First-principles data

compound  symmetry  functional  remark  enthalpy of mixing ΔH_mix from the R-3m end members CdCN2 and BaCN2 [meV per atom]
Ba2CdC3N6  C2/m  DFT-PBEsol  doubtful: the cell and its end members may not have kept one structure  20.41